First-principles data

Within HSE06 hybrid DFT, the (100) face of Al₂BP₃ (space group Imm2, no. 44) (slab thickness = 9.0 Å) is found to have a specific surface energy of 0.92 J/m². The (001) face of FeNb₂O₆ (space group C2/m, no. 12) (slab thickness = 6.0 Å) was studied in r2SCAN+rVV10, where its maximum site-projected spin moment equals 3.433 μB. Hf₂PdNiSi₂ (space group R3m, no. 160) was studied in r2SCAN meta-GGA, where its elastic stiffness constant C33 equals 282.9 GPa, its elastic stiffness constant C44 equals 76.13 GPa, its Poisson's ratio (Voigt–Reuss–Hill average) equals 0.290, its polycrystalline longitudinal sound velocity equals 5.318 km s⁻¹, its speed of sound (shear waves, polycrystal) equals 2.892 km s⁻¹ and its Debye temperature derived from elastic moduli equals 372.7 K. ordered Cu₂NiSi₀.₅Ge₀.₅O₅ (space group Cm, no. 8) was studied in r2SCAN+rVV10, where its theoretical band gap equals 0.49 eV. Within r2SCAN meta-GGA, the (112̄0) face of Mg₂Sc₂Pt₃ (space group R3̄m, no. 166) (slab thickness = 9.1 Å) is found to have an average nearest-neighbour interatomic distance of 2.672 Å, a slab thickness d between the centres of the outermost atoms of 7.000 Å and a smallest interatomic separation of 2.624 Å. Within DFT (PBEsol), the (001) surface of ScAu3 (space group Pmmn) (14.9 Å film) is found to have a specific surface energy of 1.25 J/m². Within HISS, the (11-20) surface of Sr2P (space group R-3m) (8.9 Å film) (remark: doubtful: the gap is so narrow that the bands may be crossed or inverted) is found to have a theoretical band gap of 0.09 eV. Within HSE06 hybrid DFT, a (001)-oriented slab of TiSe₂ (roughly 8 Å in thickness, outermost Se sites occupied by S) is found to have a theoretical minimum direct band gap of 0.576 eV. Within N12, the (010) surface of Ti2W (space group P21/m) (4.5 Å film) is found to have a vacuum work function of 4.06 eV. Within DFT (PBEsol), lithium replacing nickel (LiNi) (site 3 of 3) in Fe₄Pt₂Pd₅Ni₅ (space group Cm, no. 8) (doped with 10% lithium) is found to have a lattice parameter a of 10.45 Å, a unit-cell parameter b of 7.480 Å, a lattice constant c of 5.229 Å, an average distance from the impurity site to the 12 nearest atoms of 2.613 Å and a volumetric strain based on volume per atom of 0.369 %. The (010) face of SrN₆ (space group Fddd, no. 70) (slab thickness = 8.6 Å) was studied in DFT (PBEsol), where its specific surface energy equals 0.35 J/m². Within r2SCAN meta-GGA, Sb substituting for W (site 1 of 2) in TaW4N5 (space group Cm) (1 in 12) (remark: doubtful: a label or description may not fit the structure that was computed) is found to have an average distance from the impurity site to the 6 nearest atoms of 2.634 Å. Within PET-MAD-S 1.6 (machine-learned potential), a neutral selenium vacancy (VSe) (site 1 of 4) in a sheet of Hf₃TaSe₈ (36-atom supercell, elemental reference states) is found to have a formation enthalpy of 3.12 eV. Within HSE06 hybrid DFT, Pt substituting for Co in CaRuCoSi2 (space group I-4m2) (1 in 5) (remark: doubtful: it includes the strain energy of another functional's geometry) is found to have a substitutional energy of -2.13 eV. Within HISS, the (100) face of ordered Hg₀.₅Zn₀.₅Te (space group Pna2₁, no. 33) (slab thickness = 11.5 Å) is found to have a theoretical band gap of 1.93 eV. Within r2SCAN meta-GGA, a neutral Ge interstitial in Ge3Si2 (space group C2/c) (50-atom cell, Ge-rich) (remark: doubtful) is found to have a formation enthalpy of 4.39 eV. Within DFT (PBEsol), a (101̄0)-oriented slab of Pd₂Te₃ (roughly 11 Å in thickness, outermost Te sites occupied by S) is found to have an average nearest-neighbour interatomic distance of 2.583 Å, a vertical height h between the lowest and highest atoms of 8.458 Å and a distance from a substituted site to the nearest host atom in the film of 2.474 Å. An ultrathin sheet of HfZr₂Se₃Te₃ (space group Cm, no. 8) (thickness of 2 layers) was studied in mBEEF, where its vacuum work function equals 5.21 eV. A neutral indium vacancy (VIn) (site 1 of 2) in ordered In₁.₅Ga₀.₅NAs (space group Amm2, no. 38) (32 atoms per supercell) was studied in EV93, where its average DOS within approximately ±0.4 eV of the Fermi level equals 0.298 states/eV per atom. Titanium replacing copper (TiCu) in 3R beta-CuCNS (1 out of 16) was studied in HSE06 hybrid DFT, where its substitutional energy equals 0.41 eV. Co₇Ni (space group Fm3̄m, no. 225) was studied in MS0, where its theoretical band gap equals 0.00 eV. A neutral rubidium vacancy (VRb) in ordered Cs₀.₅Rb₀.₅S (space group Imm2, no. 44) (32-atom supercell, elemental reference states) was studied in r2SCAN+rVV10, where its formation enthalpy equals 2.94 eV. Nb substituting for Si in CdI2-type SiS2 (space group P-3m1) (1 in 9) was studied in rVV10, where its substitutional energy equals -0.50 eV. Within HSE06 hybrid DFT, the (010) face of Zr₂Ti₃Si₄ (space group P2₁/c, no. 14) (slab thickness = 13.5 Å) is found to have a theoretical band gap of 0.00 eV.